Compound; Symmetry; Case; Functional; Remark; Result
gallium; Cmce; r2SCAN structure, axes a < c < b; r2SCAN with spin–orbit coupling + Boltzmann transport with a constant relaxation time; "the same calculation in r2SCAN missed its lab check on Hall coefficients for a constant mean free path; a component's sign depends on the scattering that is assumed; so anisotropic that a polycrystal's value can lie far from the mean"; "initial slope dρ_H/dB of the ordinary Hall resistivity for B ∥ a at 295 K (negative if electron-like) -5.25 ×10⁻¹⁰ m³/C; ordinary R_H at 295 K (H ∥ b, low-field limit, negative if electron-like) -1.20 ×10⁻¹⁰ m³/C; low-field ordinary Hall coefficient R_H at 295 K for B ∥ c -6.35 ×10⁻¹⁰ m³/C; direction-averaged ordinary low-field Hall coefficient R_H at 295 K (negative for electrons) -4.27 ×10⁻¹⁰ m³/C"
Σ29 (520)[001] symmetric tilt grain boundary in bcc W; -; -; RPBE; the same calculation in r2SCAN missed its lab check; σ_GB (grain boundary energy) 2.510 J/m^2